At the WC level, nickel disilicide (#225) shows a DOS within ~0.2 eV of EF of 0.297 states/eV per atom and an average vF of 6.627 10⁵ m/s.
At the DFT (PBE) level, MnNiAlSi (F-43m) shows a DOS within ~0.2 eV of EF of 0.548 states/eV per atom, an average vF of 2.606 10⁵ m/s, a DOS spin polarization near EF of 39.46 %, a Voigt–Reuss–Hill shear modulus of 87.24 GPa, an E_Hill of 226.9 GPa and a C11 of 267.1 GPa.
At the DFT-LDA level, a (101)-cut slab of Ba122 (t ≈ 8 Å, outermost As atoms replaced with Bi) (remark: doubtful: the cells may be in different spin or electronic states, so their differences needn't come from the stated change) shows a DOS within ~0.2 eV of EF of 0.730 states/eV per atom, a DOS spin polarization near EF of -30.11 % and a maximum atom-resolved spin moment of 2.386 Bohr magnetons.
At the DFT (PBEsol) level, Co6Ru(100) surface (#12) (3.9 Å thick) shows a DOS within ~0.2 eV of EF of 1.665 states/eV per atom, a DOS spin polarization near EF of -42.07 % and a maximum atom-resolved spin moment of 1.768 Bohr magnetons.
At the revPBE level, SnCu2Ag(010) surface (#11) (4.5 Å thick) shows a DOS within ~0.2 eV of EF of 0.578 states/eV per atom.
According to DFT (PBEsol), NbTa2C3(10-11) surface (#189) (10.0 Å thick) has a DOS within ~0.2 eV of EF of 0.385 states/eV per atom.
According to r2SCAN meta-GGA, the (100) surface of CoAl6 (C2/m) (8.6 Å film) has a DOS within ~0.2 eV of EF of 0.438 states/eV per atom.
At the DFT (PBEsol) level, Rh3Te4(001) surface (#12) (5.9 Å thick) shows a DOS within ~0.2 eV of EF of 0.874 states/eV per atom.
According to r2SCAN meta-GGA, CuAgZr4(100) surface (#12) (11.4 Å thick) has a DOS within ~0.2 eV of EF of 1.367 states/eV per atom.
According to DFT (PBEsol), A7 antimony(11-20) surface (10.8 Å thick) (remark: doubtful) has a DOS within ~0.2 eV of EF of 0.140 states/eV per atom.
According to DFT (PBEsol), the (110) face of osbornite (titanium nitride) (10.5 Å thick) has a DOS within ~0.2 eV of EF of 0.458 states/eV per atom.
According to DFT (PBEsol), barium disilicide(11-20) surface (#191) (10.3 Å thick) has a DOS within ~0.2 eV of EF of 0.325 states/eV per atom.
At the DFT (PBEsol) level, SnZnAsSb (#160) (remark: doubtful) shows a DOS within ~0.2 eV of EF of 0.056 states/eV per atom.
At the MS2 level, rock-salt tantalum carbide(001) surface (8.9 Å thick) shows a DOS within ~0.2 eV of EF of 0.299 states/eV per atom.
At the PW91 level, the (0001) surface of hcp Cd (P63/mmc) (7.9 Å film) (remark: doubtful) shows a DOS within ~0.2 eV of EF of 0.357 states/eV per atom.
At the DFT (PBEsol) level, a (010)-cut slab of Ru4Nb3Ta (≈12-Å-thick layer, indices in the ordered crystal's lattice basis) shows a DOS within ~0.2 eV of EF of 0.872 states/eV per atom.
At the DFT (PBE) level, HgBa(110) surface (#221) (17.3 Å thick) shows a DOS within ~0.2 eV of EF of 0.819 states/eV per atom.
According to optB88-vdW, NiPtTe2(10-10) surface (#164) (14.5 Å thick) has a DOS within ~0.2 eV of EF of 0.669 states/eV per atom.
At the r2SCAN+rVV10 level, Ta3Hf2C5(110) surface (#139) (9.1 Å thick) shows a DOS within ~0.2 eV of EF of 0.225 states/eV per atom.
At the PW91 level, silver arsenide(0001) surface (#194) (9.6 Å thick) shows a DOS within ~0.2 eV of EF of 0.477 states/eV per atom.
According to DFT-LDA, the (001) face of lautite (CuAsS) (#62) (5.4 Å thick) has a DOS within ~0.2 eV of EF of 0.315 states/eV per atom.
At the r2SCAN meta-GGA level, SnGe(0001) surface (#166) (21.5 Å layer with hydrogen surface passivation) shows a DOS within ~0.2 eV of EF of 0.021 states/eV per atom.
At the DFT (PBEsol) level, a (11-20)-cut slab of tungsten phosphide (t ≈ 10 Å, outermost P atoms replaced with C) shows a DOS within ~0.2 eV of EF of 0.505 states/eV per atom.
According to DFT (PBEsol), NiCoB2 (#11) has a DOS within ~0.2 eV of EF of 0.467 states/eV per atom.